DFT results

crystal, space group, case, method, remark, result
ordered SnS0.5Se0.5, "R-3m, rhombohedral", (11-20) plane strained biaxially by -1%, LAK, -, energy relative to the unstrained structure 1.604 meV per atom; average in-plane stress (tensile positive) -0.941 GPa
MoCo2Al, "Fm-3m, cubic", -1.5% uniaxial strain parallel to [001], SevenNet-l3i5 (machine-learned potential), -, energy relative to the unstrained structure -0.504 meV per atom; longitudinal stress in uniaxial tension (+) or compression (−) 0.808 GPa
Ba2AgSb, "Fm-3m, cubic", (110) plane strained biaxially by -0.5%, MACE-MPA-0 (machine-learned potential), -, energy relative to the unstrained structure 0.302 meV per atom; average in-plane stress (tensile positive) -0.259 GPa
CaCu5-type LaCo5, P6/mmm, "+2% biaxial strain in the (0001) plane, other dimensions held", PBE, doubtful, energy relative to the unstrained structure 9.023 meV per atom
ordered GaAs0.25Sb0.75, "R3m, rhombohedral", (0001) plane strained biaxially by +4.5%, MACE-MPA-0+D3(BJ) (machine-learned potential), -, energy relative to the unstrained structure 37.13 meV per atom; average in-plane stress (tensile positive) 4.541 GPa
MoCoSi, "Amm2, orthorhombic", "uniaxially strained by +1.5% along [001], zero transverse strain", PET-OMAD-S (machine-learned potential), -, energy relative to the unstrained structure 3.563 meV per atom; longitudinal stress in uniaxial tension (+) or compression (−) 6.177 GPa
Si2CN4, "Aea2, orthorhombic", (001) plane strained biaxially by +1.2%, PBEsol, -, energy relative to the unstrained structure 4.838 meV per atom; average in-plane stress (tensile positive) 4.923 GPa
ordered Hf0.25Ti0.75O2, "C2/m, monoclinic", (100) plane strained biaxially by +3%, PET-OMAD-S (machine-learned potential), -, energy relative to the unstrained structure 19.17 meV per atom; average in-plane stress (tensile positive) 9.489 GPa
ordered Mg0.25Zn0.75O, "Pmm2, orthorhombic", "(001) in-plane biaxial strain of -3%, no out-of-plane cell relaxation", PET-OMat-S (machine-learned potential), -, energy relative to the unstrained structure 19.51 meV per atom; average in-plane stress (tensile positive) -8.986 GPa
4H-SiC, P63mc, +1.6% biaxial strain in the (0001) plane, PBE, -, energy relative to the unstrained structure 9.305 meV per atom; average in-plane stress (tensile positive) 8.679 GPa
alpha-WB, I41/amd, -1% uniaxial strain along [110], r2SCAN, -, energy relative to the unstrained structure 2.050 meV per atom; longitudinal stress in uniaxial tension (+) or compression (−) -6.101 GPa
B2 CoFe, Pm-3m, "-3% biaxial strain in the (001) plane, other dimensions held", EAM (force field), -, energy relative to the unstrained structure 26.71 meV per atom; average in-plane stress (tensile positive) -13.35 GPa
Ag2BiPO6, "R3, rhombohedral", -1.2% uniaxial strain parallel to [0001], SevenNet-l3i5 (machine-learned potential), -, energy relative to the unstrained structure 0.279 meV per atom; longitudinal stress in uniaxial tension (+) or compression (−) -0.541 GPa
Sr2CaTi3O9, "Cmmm, orthorhombic", -2% uniaxial strain parallel to [010], rigid-ion Morse (force field), -, energy relative to the unstrained structure 4.019 meV per atom; longitudinal stress in uniaxial tension (+) or compression (−) -5.486 GPa
tetragonal Mo2N, -, (001) plane strained biaxially by +1%, MACE-MPA-0 (machine-learned potential), -, energy relative to the unstrained structure 3.760 meV per atom; average in-plane stress (tensile positive) 4.647 GPa
WZ AlAs, -, (0001) plane strained biaxially by -3%, rev-vdW-DF2, -, energy relative to the unstrained structure 21.98 meV per atom; average in-plane stress (tensile positive) -5.224 GPa
CdGa2O4, "R3m, rhombohedral", sheared by +4.5% between the [1-100] and [0001] axes, MACE-MPA-0 (machine-learned potential), -, energy relative to the unstrained structure 1.995 meV per atom; shear stress σs 1.135 GPa
ordered Mg0.5Cd0.5Te, "P-4m2, tetragonal", -1.6% uniaxial strain parallel to [001], PBEsol, -, energy relative to the unstrained structure 0.580 meV per atom; longitudinal stress in uniaxial tension (+) or compression (−) -0.333 GPa
Cr2O3, "R-3c, rhombohedral", (10-10) plane strained biaxially by +1%, MACE-MPA-0 (machine-learned potential), -, energy relative to the unstrained structure 2.073 meV per atom; average in-plane stress (tensile positive) 3.196 GPa
ZrS2, -, "two-dimensional crystal, uniaxial Δa/a0 = +0.75%, with a the shortest lattice vector", WC, -, "energy relative to the unstrained structure 0.532 meV per atom; σ2D (uniaxial, tensile positive) 0.580 N/m"
monoclinic InSe, C2/m, +0.75% uniaxial strain along [010], PBE+D3(BJ), -, energy relative to the unstrained structure 0.241 meV per atom; longitudinal stress in uniaxial tension (+) or compression (−) 0.385 GPa
ordered Ge0.6Si0.4, "R-3m, rhombohedral", (0001) plane strained biaxially by +1.2%, Tersoff (force field), -, energy relative to the unstrained structure 3.729 meV per atom; average in-plane stress (tensile positive) 2.276 GPa
ordered Hf0.75Zr0.25O2, "P-4m2, tetragonal", (110) plane strained biaxially by +2%, PBE, -, energy relative to the unstrained structure 9.478 meV per atom; average in-plane stress (tensile positive) 6.734 GPa
ordered Sn0.5Ge0.5O, "P4/nmm, tetragonal", +3% uniaxial strain parallel to [110], rev-vdW-DF2, -, energy relative to the unstrained structure 7.954 meV per atom; longitudinal stress in uniaxial tension (+) or compression (−) 5.400 GPa